DFT results

At the r2SCAN with semicore states level, an In atom (bonded to 5 O at 2.01 to 2.56 Å) in amorphous indium-gallium oxide (1:2 In:Ga) (melt-quench model no. 5, without defects) (remark: such values missed their lab check, which had only other elements; a learned potential made the glass) shows a ¹¹⁵In C_Q of 428 MHz.
According to r²SCAN, an In atom (bonded to 5 O; 2.65 Å from the defect) at interstitial H (charge -1; as a hydroxyl; nearest metals Ga at 2.3 Å, In at 2.5 Å, Ga at 2.5 Å, In at 2.6 Å and In at 2.9 Å) in amorphous In-Ga-Zn-O (In:Ga:Zn = 3:2:1) (remark: such values missed their lab check, which had only other elements; a learned potential made the glass; metals trap two of the electrons, and in HSE06 such forms are almost never as stable as charge +1; includes a lasting rearrangement of the glass) has a ¹¹⁵In C_Q of 162 MHz and an electric-field-gradient (EFG) asymmetry η of 0.72.
At the r2SCAN with semicore states level, an In atom (bonded to 6 O at 2.12 to 2.28 Å) in amorphous In-Ga oxide (In:Ga = 1:1) (defect-free, quenched sample 6) (remark: such values missed their lab check, which had only other elements; a learned potential made the glass) shows a ¹¹⁵In C_Q of -165 MHz.
According to HSE06 on r2SCAN geometries, an In atom (bonded to 5 O and 1 H; to 6 O without the defect; 2.36 Å from the defect) (the lower in coupling of 2 such) at an O vacancy holding two H (charge +2; as one H on metal and a hydroxyl; the missing O was bonded to 2 In and 2 Ga; nearest metals Ga at 1.8 Å, In at 2.4 Å, Ga at 2.4 Å, In at 2.4 Å and Ga at 3.4 Å) in amorphous indium-gallium oxide (3:1 In:Ga) (remark: such values missed their lab check, which had only other elements; a learned potential made the glass) has a ¹¹⁵In C_Q of -292 MHz.
At the r2SCAN with semicore states level, an In atom (bonded to 5 O at 2.07 to 2.31 Å) in amorphous In-Ga-Zn-O (In:Ga:Zn = 10:1:1) (melt-quench model no. 7, without defects) (remark: such values missed their lab check, which had only other elements; a learned potential made the glass) shows a ¹¹⁵In C_Q of -189 MHz.
According to r²SCAN, an In atom (bonded to 5 O; to 6 O without the defect; 2.50 Å from the defect) at an O vacancy (charge +2; the missing O was bonded to 2 In, 1 Ga and 1 Zn; nearest metals Zn at 2.3 Å, In at 2.5 Å, In at 2.7 Å, Ga at 2.9 Å and In at 3.1 Å) in amorphous In-Ga-Zn oxide (In:Ga:Zn = 3:1:1) (remark: such values missed their lab check, which had only other elements; a learned potential made the glass) has a ¹¹⁵In C_Q of 267 MHz and an electric-field-gradient (EFG) asymmetry η of 0.88.
According to r²SCAN, an In atom (bonded to 6 O; 3.28 Å from the defect) at an O vacancy (charge 0; the missing O was bonded to 1 In, 1 Ga and 2 Zn; nearest metals Ga at 1.3 Å, Zn at 1.8 Å, Zn at 1.9 Å, In at 2.4 Å and In at 3.3 Å) in amorphous In-Ga-Zn oxide (In:Ga:Zn = 2:3:1) (remark: such values missed their lab check, which had only other elements; a learned potential made the glass) has a ¹¹⁵In C_Q of 87 MHz and an electric-field-gradient (EFG) asymmetry η of 0.42.
At the r2SCAN with semicore states level, an In atom (bonded to 5 O at 2.08 to 2.38 Å) in amorphous In-Ga-Zn-O (In:Ga:Zn = 5:1:6) (melt-quench model no. 6, without defects) (remark: such values missed their lab check, which had only other elements; a learned potential made the glass) shows a ¹¹⁵In C_Q of 328 MHz.
According to r²SCAN, an In atom (bonded to 5 O; 3.94 Å from the defect) at interstitial H (charge +1; as a hydroxyl; nearest metals In at 2.6 Å, In at 2.7 Å, In at 2.8 Å, In at 2.9 Å and In at 2.9 Å) in amorphous In$_2$O$_3$ (remark: such values missed their lab check, which had only other elements; a learned potential made the glass) has a ¹¹⁵In C_Q of 154 MHz and an electric-field-gradient (EFG) asymmetry η of 0.74.
At the r²SCAN level, an In atom (bonded to 5 O; to 6 O without the defect; 2.12 Å from the defect) at an O vacancy with one H 2.5 Å away (charge -1; as H on metal; the missing O was bonded to 1 In and 3 Zn; the metals nearest to the vacant site are Zn at 1.5 Å, Zn at 1.7 Å, In at 2.1 Å, Zn at 2.1 Å and Zn at 3.1 Å) in amorphous In-Zn oxide (In:Zn = 1:3) (remark: such values missed their lab check, which had only other elements; a learned potential made the glass; it may ionize in a larger cell; metals trap two of the electrons, and in HSE06 such forms are almost never as stable as charge +1) shows a ¹¹⁵In C_Q of -109 MHz and an electric-field-gradient (EFG) asymmetry η of 0.72.
At the HSE06 on r2SCAN geometries level, an In atom (bonded to 6 O; 3.80 Å from the defect) at an O vacancy holding one H (charge +1; as H on metal; the missing O was bonded to 2 In and 2 Zn; nearest metals Zn at 1.9 Å, In at 2.1 Å, In at 2.2 Å, Zn at 2.7 Å and Zn at 3.4 Å) in amorphous indium-zinc oxide (1:2 In:Zn) (remark: such values missed their lab check, which had only other elements; a learned potential made the glass; includes a lasting rearrangement of the glass) shows a ¹¹⁵In C_Q of -179 MHz.
At the r²SCAN level, an In atom (bonded to 6 O; 3.58 Å from the defect) at an O vacancy with one H 2.3 Å away (charge -1; as H on metal; the missing O was bonded to 1 In, 1 Ga and 1 Zn; the metals nearest to the vacant site are Ga at 1.6 Å, In at 1.8 Å, Zn at 2.6 Å, Zn at 2.9 Å and Ga at 3.4 Å) in amorphous In-Ga-Zn oxide (In:Ga:Zn = 2:1:1) (remark: such values missed their lab check, which had only other elements; a learned potential made the glass; metals trap two of the electrons, and in HSE06 such forms are almost never as stable as charge +1) shows a ¹¹⁵In C_Q of -133 MHz and an electric-field-gradient (EFG) asymmetry η of 0.87.
According to r2SCAN with semicore states, an In atom (bonded to 6 O at 2.03 to 2.48 Å) in amorphous indium-zinc oxide (5:1 In:Zn) (melt-quench model no. 5, without defects) (remark: such values missed their lab check, which had only other elements; a learned potential made the glass) has a ¹¹⁵In C_Q of -340 MHz.
According to r²SCAN, an In atom (bonded to 5 O and 1 H; to 5 O without the defect; 1.98 Å from the defect) at interstitial H (charge -1; as H on metal; nearest metals In at 1.8 Å, In at 2.0 Å, Ga at 2.7 Å, In at 3.5 Å and In at 3.6 Å) in amorphous indium-gallium oxide (2:1 In:Ga) (remark: such values missed their lab check, which had only other elements; a learned potential made the glass; usually not the lowest form at this charge; includes a lasting rearrangement of the glass) has a ¹¹⁵In C_Q of -220 MHz and an electric-field-gradient (EFG) asymmetry η of 0.63.
According to HSE06 on r2SCAN geometries, an In atom (bonded to 5 O; to 4 O without the defect; 3.45 Å from the defect) at interstitial H (charge -1; as H on metal; nearest metals Zn at 1.7 Å, In at 1.8 Å, Ga at 2.8 Å, In at 3.3 Å and In at 3.4 Å) in amorphous In-Ga-Zn-O (In:Ga:Zn = 4:1:1) (remark: such values missed their lab check, which had only other elements; a learned potential made the glass; usually not the lowest form at this charge) has a ¹¹⁵In C_Q of 133 MHz.
At the LAK on r2SCAN geometries level, an In atom (with a share of the trapped electrons; neighbours O at 2.11, 2.30, 2.44 and 2.55 Å; nearest metal Ga at 2.75 Å; 3.47 Å from the defect) at interstitial H (charge -1; as a hydroxyl; nearest metals Ga at 2.5 Å, Zn at 2.7 Å, In at 2.7 Å, Ga at 3.0 Å and In at 3.0 Å) in amorphous In-Ga-Zn oxide (In:Ga:Zn = 1:4:1) (remark: such values missed their lab check, which had only other elements; a learned potential made the glass; it may ionize in a larger cell; metals trap two of the electrons, and in HSE06 such forms are almost never as stable as charge +1; includes a lasting rearrangement of the glass) shows a ¹¹⁵In C_Q of -412 MHz and an electric-field-gradient (EFG) asymmetry η of 0.68.
At the r2SCAN with semicore states level, an In atom (bonded to 5 O at 2.09 to 2.25 Å) in amorphous In-Ga-Zn oxide (In:Ga:Zn = 2:1:3) (defect-free, quenched sample 4) (remark: such values missed their lab check, which had only other elements; a learned potential made the glass; the sign means little, as η is near 1) shows a ¹¹⁵In C_Q of 172 MHz.
At the LAK on r2SCAN geometries level, an In atom (with a share of the trapped electrons; neighbours O at 2.09, 2.14, 2.17 and 2.31 Å; nearest metal In at 2.83 Å; 2.7 Å from the defect) at interstitial H (charge -1; as a hydroxyl; nearest metals Zn at 2.4 Å, In at 2.6 Å, In at 2.7 Å, Zn at 2.8 Å and In at 2.9 Å) in amorphous indium-zinc oxide (2:1 In:Zn) (remark: such values missed their lab check, which had only other elements; a learned potential made the glass; it may ionize in a larger cell; metals trap two of the electrons, and in HSE06 such forms are almost never as stable as charge +1; includes a lasting rearrangement of the glass) shows a ¹¹⁵In C_Q of -128 MHz and an electric-field-gradient (EFG) asymmetry η of 0.79.
At the r²SCAN level, an In atom (bonded to 6 O; 2.64 Å from the defect) at interstitial H (charge +1; as a hydroxyl; nearest metals Zn at 2.4 Å, Zn at 2.4 Å, In at 2.5 Å, In at 2.6 Å and Ga at 2.7 Å) in amorphous In-Ga-Zn-O (In:Ga:Zn = 2:1:2) (remark: such values missed their lab check, which had only other elements; a learned potential made the glass) shows a ¹¹⁵In C_Q of -73 MHz and an electric-field-gradient (EFG) asymmetry η of 0.86.
According to LAK on r2SCAN geometries, an In atom (bonded to 6 O; 3.00 Å from the defect) at an O vacancy holding one H (charge -1; as H on metal; the missing O was bonded to 1 In, 1 Ga and 1 Zn; nearest metals Zn at 1.5 Å, In at 2.1 Å, Ga at 2.5 Å, Zn at 3.3 Å and Zn at 3.4 Å) in amorphous In-Ga-Zn oxide (In:Ga:Zn = 5:1:3) (remark: such values missed their lab check, which had only other elements; a learned potential made the glass; it may ionize in a larger cell; metals trap two of the electrons, and in HSE06 such forms are almost never as stable as charge +1; the sign means little, as η is near 1) has a ¹¹⁵In C_Q of 107 MHz.
At the HSE06 on r2SCAN geometries level, an In atom (bonded to 5 O; to 6 O without the defect; 2.68 Å from the defect) at an O vacancy (charge +2; the missing O was bonded to 3 In and 1 Zn; nearest metals Zn at 1.8 Å, In at 2.5 Å, In at 2.7 Å, In at 2.7 Å and Zn at 3.0 Å) in amorphous In-Zn oxide (In:Zn = 1:1) (remark: such values missed their lab check, which had only other elements; a learned potential made the glass; includes a lasting rearrangement of the glass) shows a ¹¹⁵In C_Q of -201 MHz.
According to r²SCAN, an In atom (bonded to 4 O; to 5 O without the defect; 2.52 Å from the defect) at an O vacancy with one H 2.8 Å away (charge -1; as H on metal; the missing O was bonded to 3 In; the metals nearest to the vacant site are In at 1.9 Å, In at 2.0 Å, In at 2.5 Å, In at 3.1 Å and In at 3.2 Å) in amorphous In-Ga-Zn-O (In:Ga:Zn = 4:2:3) (remark: such values missed their lab check, which had only other elements; a learned potential made the glass; metals trap two of the electrons, and in HSE06 such forms are almost never as stable as charge +1) has a ¹¹⁵In C_Q of 255 MHz and an electric-field-gradient (EFG) asymmetry η of 0.43.
At the r²SCAN level, an In atom (with a share of the trapped electrons; neighbours O at 2.13, 2.22, 2.29 and 2.34 Å; nearest metal Zn at 2.55 Å; 1.93 Å from the defect) at an O vacancy with one H 4.0 Å away (charge -1; as H on metal; the missing O was bonded to 4 Zn; the metals nearest to the vacant site are In at 1.9 Å, Zn at 2.0 Å, Zn at 2.0 Å, Zn at 2.0 Å and In at 3.2 Å) in amorphous indium-zinc oxide (1:5 In:Zn) (remark: such values missed their lab check, which had only other elements; a learned potential made the glass; it may ionize in a larger cell; metals trap two of the electrons, and in HSE06 such forms are almost never as stable as charge +1) shows a ¹¹⁵In C_Q of -374 MHz and an electric-field-gradient (EFG) asymmetry η of 0.48.
At the r²SCAN level, an In atom (bonded to 5 O; to 6 O without the defect; 2.46 Å from the defect) at an O vacancy (charge +2; the missing O was bonded to 4 In; nearest metals In at 2.3 Å, In at 2.4 Å, In at 2.5 Å, In at 2.6 Å and Ga at 3.5 Å) in amorphous In-Ga-Zn-O (In:Ga:Zn = 3:1:2) (remark: such values missed their lab check, which had only other elements; a learned potential made the glass; the sign means little, as η is near 1) shows a ¹¹⁵In C_Q of -126 MHz and an electric-field-gradient (EFG) asymmetry η of 0.90.